| Crystal | Symmetry | System | Functional | Result |
|---|---|---|---|---|
| K2TlCl3 | Immm | +1.5% biaxial strain in the (100) plane | HSE | maximum first-shell bond length around thallium 3.258 Å; strain along the (100) plane normal -1.253 % |
| KTlSeS | Ima2 | - | r²SCAN | maximum first-shell bond length around thallium 2.687 Å |